DFT results

Compound, Symmetry, System, Functional, Remark, Result
AlZn3, #166, +1.5% (0001) biaxial strain, r2SCAN meta-GGA, -, cell parameter a 5.668 Å; cell parameter along the c axis 6.506 Å; crystal density 6.142 g/cm³; average nearest-neighbor distance 2.716 Å; distance from zinc to the closest atom in its first coordination shell 2.716 Å; maximum distance from Zn to its first-shell neighbors 2.834 Å
Ba2SrIn, #123, -, PET-OMat-S (machine-learned potential), -, bulk modulus K 14 GPa
ScFe, Pm-3m, -, r2SCAN+SOC, -, net magnetic moment μ 0.8 μ_B/atom
ZrTi3C4, I4/mmm, -, r2SCAN meta-GGA, -, intrinsic resistivity at 300 K 18 uOhm cm
ordered In0.5Ga0.5Se0.5Te0.5, #156, -1% (0001) biaxial strain, MACE-MPA-0+D3(BJ) (machine-learned potential), -, strain energy 1.416 meV per atom; average in-plane stress (tensile positive) -0.774 GPa
Ti3Ir2In3, #189, -, DFT (PBEsol), -, lowest optical phonon frequency at Γ (imaginary shown as negative) 77.12 1/cm
ordered Ga0.75Al0.25Sb0.25As0.75, #38, -, PET-MAD-S 1.6 (machine-learned potential), without LO-TO splitting, top zone-centre optical mode 336 1/cm
Sr3Al2As3P, #5, "ε = +2.4% along [100], all other strain components zero", HSE06 hybrid DFT, -, average nearest-neighbor distance 2.657 Å; distance from arsenic to the closest atom in its first coordination shell 2.475 Å; maximum distance from As to its first-shell neighbors 2.535 Å
Pt3Ag2Cu, #164, +1% uniaxial strain parallel to [11-20], r2SCAN meta-GGA, -, cell parameter a 2.769 Å; cell parameter along the c axis 13.71 Å; crystal density 15.67 g/cm³; average nearest-neighbor distance 2.695 Å; distance from platinum to the closest atom in its first coordination shell 2.621 Å; maximum distance from Pt to its first-shell neighbors 2.886 Å
CaPd2Sn, #166, "ε = +4.5% along [1-100], all other strain components zero", PET-OMat-S (machine-learned potential), without LO-TO splitting, top zone-centre optical mode 211 1/cm
Zr2TaMo3, #10, -, DFT (PBEsol), -, density of states N(E) averaged over approximately E_F ± 0.2 eV 1.066 states/eV per atom; VRH shear modulus G 55.94 GPa; Young's modulus (Voigt–Reuss–Hill average) 152.3 GPa; free-carrier plasma energy averaged over all directions 6.862 eV; ρ × λ (directional average) 6.002 10⁻¹⁶ Ω m²; Hill-averaged Poisson ratio 0.361
ordered ZnSnAs0.5Sb1.5, #5, -, HISS, -, V/N 29 Å3/atom
CrCoNi2, #123, lattice fixed to that of CrCoPt2, MS-PBEl, -, density of states N(E) averaged over approximately E_F ± 0.2 eV 1.260 states/eV per atom; mean carrier speed at the Fermi energy 2.358 10⁵ m/s; spin polarization near E_F 17.37 %; maximum atom-resolved spin moment 3.158 μ_B
Ag2SiS2Te, #44, -, DFT (PBEsol), -, isotropic aggregate V_S 1.805 km s⁻¹; elastic Debye temperature θ_D 211.5 K
RhPdZnAl, #99, -, MACE-MPA-0 (machine-learned potential), -, lowest optical phonon frequency at Γ (imaginary shown as negative) 107.7 1/cm
MgHg2Zn3Te6, #156, -1.2% uniaxial strain parallel to [0001], vdW-DF3-opt1, -, strain energy 1.081 meV per atom; uniaxial stress (tension positive) -0.807 GPa
K2InCoO4, Cm, -, r2SCAN meta-GGA, doubtful, average electron effective mass 6.94 m0
LuNbO4, #13, -, MACE-MPA-0+D3(BJ) (machine-learned potential), -, ΔE_f -3.3 eV/atom
Ge2O, #164, -, HISS, -, lowest optical phonon frequency at Γ (imaginary shown as negative) -286.2 1/cm
Ti3P4, #62, -, HSE12, -, V/N 16 Å3/atom
Co2CrS4, P-42m, -, BEEF-vdW, doubtful: it relaxed to a cell whose proportions differ from the given one's by over 8%, V/N 21 Å3/atom
LuScGe2O7, #5, -, DFT (PBEsol), -, VRH shear modulus G 48.12 GPa; Young's modulus (Voigt–Reuss–Hill average) 129.3 GPa; Hill-averaged Poisson ratio 0.344; longitudinal sound speed in the polycrystalline material 6.013 km s⁻¹; isotropic aggregate V_S 2.932 km s⁻¹
MnAs2, #58, -, PET-OMat-S (machine-learned potential), -, V/N 16 Å3/atom
Sc2NbZn, #123, -, DFT (PBEsol), -, lowest optical phonon frequency at Γ (imaginary shown as negative) 118.0 1/cm
Sc2ZrRu3Si3, #38, -, mBEEF, -, V/N 15 Å3/atom
ordered In0.5Al0.5Se, #62, -, TASK, -, theoretical band gap 1.7 eV
SnGe4, Imma, -1.2% biaxial strain in the (100) plane, r2SCAN+rVV10, -, density of states N(E) averaged over approximately E_F ± 0.2 eV 0.022 states/eV per atom; strain energy 3.123 meV per atom; average in-plane stress (tensile positive) -1.733 GPa
Hg3Se2Te, #44, -, r2SCAN meta-GGA, -, lowest optical phonon frequency at Γ (imaginary shown as negative) 17.39 1/cm
Y3ScPt4Sb4, P-43m, -, PET-OMAD-S (machine-learned potential), -, ΔE_f -1.2 eV/atom
RbRhTe2, R-3m, -, SevenNet-0 (machine-learned potential), -, bulk modulus K 40 GPa
MnGaSi, #139, +2% (001) biaxial strain, HISS, -, density of states N(E) averaged over approximately E_F ± 0.2 eV 0.165 states/eV per atom; strain energy 11.71 meV per atom; average in-plane stress (tensile positive) 7.016 GPa
Cs2SrF4, I4/mmm, -0.5% biaxial strain in the (001) plane, BLYP, -, V/N 26 Å3/atom